{"formula": "potassium trichlorocuprate(I)", "sg": "Pnma", "xc": "r2SCAN+rVV10", "electron band mass [m_e]": 0.44}
{"formula": "Hf6MnSe2", "sg": "P-62m", "xc": "DFT-r2SCAN", "volume per atom [Å3/atom]": 19}
{"formula": "Sc6ZnP2Se3", "sg": "C2/m", "xc": "DFT-r2SCAN", "Drude plasma energy ħΩ_p [eV]": 2.37, "Fermi velocity vF (rms) [×10⁵ m/s]": 3.55, "product of resistivity and mean free path [×10⁻¹⁶ Ω m²]": 33.2, "ωp,min [eV]": 2.00, "maximum Drude plasma frequency [eV]": 2.61, "ρλ along the most favorable axis [×10⁻¹⁶ Ω m²]": 27.2}
{"formula": "Sc4HfCu5", "sg": "P4/mmm", "xc": "DFT-r2SCAN", "interband contribution to ε2 at 3 eV": 8.2, "interband contribution to ε2 at 5 eV": 7.4}
{"formula": "WNiRhPt3", "sg": "Cmcm", "xc": "DFT-r2SCAN", "per-atom electron population of the occupied W(5d) states": 4.8, "normalized first moment of the occupied W 5d projected density of states about EF [eV]": -3.55, "per-atom electron population of the occupied Ni(3d) states": 8.7, "normalized first moment of the occupied Ni 3d projected density of states about EF [eV]": -1.98, "per-atom electron population of the occupied Rh(4d) states": 8.2, "normalized first moment of the occupied Rh 4d projected density of states about EF [eV]": -3.08}
{"formula": "Cs4NpBr7", "sg": "C2/m", "xc": "r2SCAN+U", "theoretical smallest direct gap [eV]": 2.70, "theoretical electronic band gap Eg with SOC included [eV]": 2.52}
{"formula": "K2TlWBr8", "sg": "P-1", "xc": "r2SCAN+U+rVV10", "net magnetic moment μ [μB per atom]": 0.1}
{"formula": "TaVIr2Ge2", "sg": "Pm", "xc": "DFT-r2SCAN", "per-atom electron population of the occupied Ge(4s) states": 1.4, "occupied Ge 4s band center relative to the valence band maximum [eV]": -9.07, "per-atom electron population of the occupied Ge(4p) states": 3.1, "occupied Ge 4p band center relative to the valence band maximum [eV]": -3.36}